Calculations on the (001) surface plane of TlCO2H in Pnna, No. 52 (11.7-Å-thick slab) with DFT-PBEsol yield a surface energy γ of 0.22 J m⁻².